DFT results

α-cristobalite SiO2(101) with 4.9 single silanols per nm², band of the Mo-H stretch of MoH bonded to three Cl and O (one mode per cell) at the reacting site after the step O-MoCl4* + SiH4 → O-MoHCl3* + SiH3Cl (earlier: MoCl5 binds at O-H and loses Cl as HCl), 1.6 nm² cell by PBEsol (remark: not checked against measurements; the product may have lower forms) -> integrated IR absorption intensity per cell, polarised along the surface normal 3.8 km/mol